Computed values

compound & symmetry & system & method & remark & ΔE_f [eV] \\
\hline
Pb4CdS5 & Immm & neutral Pb-on-S antisite (site 1 of 3), 30-atom cell, from the pure elements & DFT (PBEsol) & - & 3.24 \\
Sr3AlO4H & I4/mcm & neutral V_Al, supercell size: 36 atoms, reference: pure elements & vdW-DF2 & doubtful: it includes the strain energy of another functional's geometry & 11.35 \\
In2GaAl3Sb6 & Pmm2 & neutral In vacancy, 48-atom cell, from the pure elements & DFT (PBEsol) & doubtful & 1.96 \\
silver monofluoride (AgF) & P63/mmc & neutral V_F, supercell of 36 atoms, under fluorine-rich conditions & r2SCAN meta-GGA & - & 2.78 \\
Rh5NiIn6 & P2/m & neutral Rh vacancy (site 2 of 3), 24-atom cell, from the pure elements & r2SCAN meta-GGA & - & 0.84 \\
CdZn3STe3 & Pmm2 & neutral V_Cd, supercell size: 32 atoms, reference: pure elements & SevenNet-0 (machine-learned potential) & - & 1.50 \\
CrTi3C2N2 & P4mm & neutral V_C (next to 1 Cr and 5 Ti), supercell size: 32 atoms, reference: pure elements & r2SCAN meta-GGA & - & 1.33 \\
Sc2S & P63mc & neutral N_i, supercell of 24 atoms, under scandium-rich conditions & DFT-LDA & doubtful: it includes the strain energy of another functional's geometry & -4.50 \\
NiAu2Sb6 & P-31m & neutral Xe_i, supercell size: 27 atoms, reference: pure elements & PET-OMat-S (machine-learned potential) & - & 2.81 \\
Na2ThAs2 & P-3m1 & neutral V_As, supercell size: 45 atoms, reference: pure elements & DFT (PBEsol) & - & 3.38 \\
TiCo2Ni & P4/mmm & neutral V_Co, supercell size: 32 atoms, reference: pure elements & MACE-MPA-0 (machine-learned potential) & - & 1.69 \\
sodium zinc antimonide (NaZnSb) & P4/nmm & neutral V_Na, -1.5% biaxial (001) strain, 24-atom supercell, elemental reference states & DFT-LDA & doubtful: it includes the strain energy of another functional's geometry & 1.19 \\
La6Ga2NO & Fm-3m & neutral V_Ga, supercell size: 30 atoms, reference: pure elements & DFT (PBEsol) & - & 3.12 \\
MgSn3 & I4/mmm & neutral V_Mg, supercell of 32 atoms, under magnesium-rich conditions & AM05 & doubtful: it includes the strain energy of another functional's geometry & 0.63 \\
MgV2Cl6 & C2/m & neutral v_Cl (next to 2 Mg and 1 V), supercell size: 27 atoms, reference: pure elements & HSE06+D3(BJ) & not the ground state; doubtful: it includes the strain energy of another functional's geometry & 4.76 \\
TiSn4S2Se8 & P3m1 & neutral Se_S (site 1 of 2), supercell size: 60 atoms, reference: pure elements & DFT-LDA & doubtful: it includes the strain energy of another functional's geometry & 0.17 \\
Nb4GaC2 & R-3m & neutral V_Nb (site 2 of 2), supercell size: 28 atoms, reference: pure elements & r2SCAN meta-GGA & - & 3.27 \\
Ba2ZrSnO6 & Fm-3m & neutral Li_i, supercell size: 40 atoms, reference: pure elements & MACE-MPA-0 (machine-learned potential) & - & 0.70 \\
Y2Cu3Zn4Al & P-4m2 & neutral Cu_Zn (site 1 of 3), supercell size: 40 atoms, reference: pure elements & HSE06 hybrid DFT & doubtful: it includes the strain energy of another functional's geometry & 0.37 \\
GaAl6P4As3 & R3m & neutral H interstitial, 42-atom cell, from the pure elements & SevenNet-l3i5+D3(BJ) (machine-learned potential) & - & 0.51 \\
Ca3Ni4Si4 & I-43m & neutral Si vacancy, 33-atom cell, from the pure elements & PET-OMat-S (machine-learned potential) & - & 1.25 \\
KAgF4 & I4/mcm & neutral Ag vacancy, 24-atom cell, from the pure elements & HSE06 hybrid DFT & doubtful: it includes the strain energy of another functional's geometry & 7.20 \\
Zr4Ru7Ge6 & Im-3m & neutral Ru_Ge, supercell size: 34 atoms, reference: pure elements & r2SCAN+D3(BJ)-ATM & doubtful: it includes the strain energy of another functional's geometry & 1.75 \\
RhPtNiAl3 & P4mm & neutral N interstitial, 24-atom cell, from the pure elements & DFT-LDA & doubtful: it includes the strain energy of another functional's geometry & 0.21 \\
Ca2TiRh4As3 & P-4m2 & neutral Rh_As (5-fold site), supercell size: 30 atoms, reference: pure elements & r2SCAN meta-GGA & - & 2.59 \\
Hf5C3Si2 & C2/m & neutral V_Si, supercell size: 30 atoms, reference: pure elements & PET-OMAD-S (machine-learned potential) & - & 2.26 \\
Hf3Ta4NbC8 & P2/m & neutral V_Ta (site 1 of 3), supercell size: 32 atoms, reference: pure elements & r2SCAN meta-GGA & - & 5.73 \\
Y2Sc4InN7 & C2/m & neutral V_N (next to 5 Sc and 1 Y), supercell size: 42 atoms, reference: pure elements & r2SCAN meta-GGA & - & 3.99 \\
Cd3Zn5S4Se4 & P3m1 & neutral Cd vacancy (site 2 of 3), 48-atom cell, from the pure elements & N12 & doubtful: it includes the strain energy of another functional's geometry & 2.76 \\
La2Pd4Ga3Al & P-4m2 & neutral V_Pd (site 3 of 3), supercell size: 30 atoms, reference: pure elements & r2SCAN+SOC & doubtful: it includes the strain energy of another functional's geometry & 2.24 \\
KBC4N4 & I41/a & neutral V_C, supercell size: 40 atoms, reference: pure elements & r2SCAN meta-GGA & - & 2.54 \\
Mg2Cd2ZnTe5 & Cm & neutral Mg_Zn, supercell size: 40 atoms, reference: pure elements & r2SCAN+D3(BJ)+SOC & doubtful: it includes the strain energy of another functional's geometry & -1.17 \\